Gd₆Ga₂CO in Fm3̄m, No. 225 by r²SCAN (remark: doubtful: the cell and its end members may not have kept one structure) => energy of mixing from Gd3GaO and Gd3GaC in the Pm-3m structure -59.44 meV/atom